DFT results

bare RuAl(110), Si atom (in ClSi; bonded to Cl, and to 2 Ru of the surface) of reacted SiH2Cl2 (split into ClSi (on Ru), 2 × H (on Ru) and Cl (on Al and Ru)), coverage 1.00 per nm² / r2SCAN+rVV10 (remark: other products may be lower) / interatomic distance between bonded Si and Cl atoms 2.04 Å / distance from adsorbate Si to the bonded surface Ru atom 2.25 Å / vertical position with respect to the top non-H surface atom prior to adsorption 1.8 Å
Si0.5Ge0.5(100)-(2×1), with one H on each dimer atom, Si atom (in Cl2Si; bonded to 2 Cl, and to Si and Ge of the surface) of reacted SiCl2 (inserted into a surface Ge-Si bond), coverage 0.82 per nm² / r2SCAN+rVV10 (remark: one random arrangement of the alloy; other products may be lower) / interatomic distance between bonded Si and Cl atoms 2.07 Å / Si–Si bond length to the surface 2.34 Å / distance from adsorbate Si to the bonded surface Ge atom 2.37 Å / vertical position with respect to the top non-H surface atom prior to adsorption 1.5 Å
β-Si₃N₄(0001) (6.0 NH₂/nm², 6.0 NH/nm²), Si atom (in Cl2Si; bonded to 2 Cl, and to 2 N of the surface) of the adsorbed product of the step N-H* + N-SiCl3* → (N)2SiCl2* + HCl (earlier: SiCl4 binds at N-H and loses Cl as HCl), coverage 0.67 per nm² / r2SCAN+rVV10 (remark: the product may have lower forms) / interatomic distance between bonded Si and Cl atoms 2.08 Å / smallest r(Si–N) to a substrate atom 1.67 Å / maximum Si–N bond distance to the substrate 1.71 Å / vertical position with respect to the top non-H surface atom prior to adsorption 0.2 Å
bare Ir(111), Si atom (in ClSi; bonded to Cl, and to 3 Ir of the surface) of reacted SiH3Cl (split into ClSi (on Ir) and 3 × H (on Ir)), coverage 0.98 per nm² / r2SCAN+rVV10 (remark: other products may be lower) / interatomic distance between bonded Si and Cl atoms 2.02 Å / smallest r(Si–Ir) to a substrate atom 2.27 Å / maximum Si–Ir bond distance to the substrate 2.31 Å / vertical position with respect to the top non-H surface atom prior to adsorption 1.7 Å
adsorbate-free Ru(0001), Si atom (bonded to 3 Cl and Si; one of 2 alike) of intact adsorbed Si2Cl6, coverage 0.99 per nm² / r2SCAN+rVV10 (remark: at best metastable, as a reacted form is lower) / interatomic distance between bonded Si and Cl atoms 2.04 Å / Si-Si bond distance 2.37 Å / vertical position with respect to the top non-H surface atom prior to adsorption 3.9 Å
Si(100)-(2×1):Cl with Cl–Si–Si–Cl dimers, surface Si atom (bonded to Cl and 2 Si, and to O of the adsorbate; 1.9 Å below the adsorbate-free surface's top heavy atom) beside reacted butanal (inserted into a surface Si-Si bond), coverage 0.85 per nm² / r2SCAN+rVV10 (remark: other products may be lower) / interatomic distance between bonded Si and Cl atoms 2.05 Å / minimum bond distance r_min(Si–Si) 2.33 Å / longest Si–Si bond length 2.36 Å / d(Si–O_ads) 1.64 Å
adsorbate-free W(110), Si atom (in ClSi; bonded to Cl, and to 4 W of the surface) of reacted SiCl4 (split into ClSi (on W) and 3 × Cl (on W)), coverage 0.88 per nm² / r2SCAN+rVV10 (remark: other products may be lower) / interatomic distance between bonded Si and Cl atoms 2.05 Å / smallest r(Si–W) to a substrate atom 2.42 Å / maximum Si–W bond distance to the substrate 2.81 Å / vertical position with respect to the top non-H surface atom prior to adsorption 1.8 Å
amorphous InGaZnO₄ with 6.9 OH groups/nm², Si atom (in Cl4Si2; bonded to Cl and Si, and to 2 O of the surface) of the adsorbed product of the step O-H* + O-Si(SiCl3)Cl2* → (O)2Si(SiCl3)Cl* + HCl (earlier: Si2Cl6 binds at O-H and loses Cl as HCl; SiCl3 = trichlorosilyl), coverage 0.86 per nm² / r2SCAN+rVV10 (remark: one small patch, and a learned potential made the glass; the surface is metastable, as it has a lower form; the product may have lower forms) / interatomic distance between bonded Si and Cl atoms 2.12 Å / Si-Si bond distance 2.33 Å / smallest r(Si–O) to a substrate atom 1.60 Å / maximum Si–O bond distance to the substrate 1.61 Å / vertical position with respect to the top non-H surface atom prior to adsorption 0.1 Å